compound & symmetry & theory & result \\
\hline
LiHfGe2 & P4/nmm & r2SCAN, with independent particles & film's extinction coefficient k at 248 nm 2.57; film's refractive index n at 248 nm 2.06 \\
Ca3AgZn & P21/m & revTPSS & formation energy -0.16 eV per atom \\
CuFeO3 & R-3 & r2SCAN+U, quasi-harmonic to first order & thermal expansion along c at 300 K by r2SCAN+U 8.3 10⁻⁶/K \\
Hf2ZrN4 & Pnma & a calculation of effective masses (r2SCAN on HSE06's structure, without spin-orbit coupling) & density-of-states mass of the electrons 2.59 mₑ; density-of-states mass of the holes 0.73 mₑ; mean hole mass 0.73 mₑ; electrons' least distance to the next band, among the states near their edge 0.00 eV; electron mass in the lightest direction 0.54 mₑ; electron mass in the heaviest direction 9.11 mₑ \\
CaGeN2 & I-42d & r²SCAN & density 4.42 g/cm³; energy above competing phases 9 meV/atom \\
SrThBr6 & Pmma & r2SCAN+rVV10 & formation energy -2.11 eV per atom \\
Sc2TiO5 & Cmc21 & Boltzmann equation in r2SCAN & share of the lattice thermal conductivity that is tunnelling between modes at 300 K by the Boltzmann equation in r2SCAN 7.20 %; ratio of the best direction's lattice thermal conductivity to the worst's at 300 K by the Boltzmann equation in r2SCAN 1.22; lattice thermal conductivity in its worst direction at 300 K by the Boltzmann equation in r2SCAN 7.71 W/(m K); mean width of the phonons, as a share of their frequency, at 300 K by the Boltzmann equation in r2SCAN 2.26 %; mean lattice thermal conductivity in r2SCAN at 300 K 8.81 W/(m K) \\
Ho2MnSi2 & C2/m & r²SCAN & formation energy -0.78 eV per atom \\